Calculated properties

Compound	Symmetry	System	Functional	Remark	Isotropic ²⁷Al hyperfine coupling a [MHz]	Axial ²⁷Al hyperfine coupling b (A∥ = a + 2b) [MHz]
AlN	-	O_N–S_N complex, charge +1, spin 1/2, about C1 symmetry, nucleus: Al with 3 N at 1.88 to 1.91 Å and 1 O at 2.04 Å, 2.69 Å from the atom with the most spin	r2SCAN on HSE06 geometries	this charge is never the stable one; the isotropic part lacks core polarization	115	16.1
alpha-Al2O3	R-3c	Y on Al's site next to Zr on Al's site, charge 0, spin 1/2, about C3 symmetry, nucleus: Al with 6 O at 1.84 to 2.01 Å, 3.52 Å from the atom with the most spin, mean of 3 alike	DD-PBE0 on HSE06 geometries	the isotropic part lacks core polarization	3.61	0.56